{"formula": "IrCl(CO)₃* + O* → IrCl(CO)₂* + CO₂* on Ir(111) (7.8 O/nm² precoverage)", "case": "lateral cell area: 1.03 nm²", "xc": "rev-vdW-DF2", "remark": "the barrier may be too high, as the path starts above the reactants' lowest state; the layer rearranges into a higher form than its reference, and a lower one may exist; the barrier may be too low, as DFT didn't follow the whole path; a lower path may have been missed; DFT didn't follow the whole path", "iridium-carbon distance in the activated complex (bond being broken) [Å]": 1.99, "length of the forming C-O bond in the transition state [Å]": 1.77, "TS imaginary mode frequency with a frozen slab (absolute value) [1/cm]": 331, "q_Bader(ads) at the TS [e]": -0.48, "ZPVE correction to the forward barrier height [eV]": -0.03}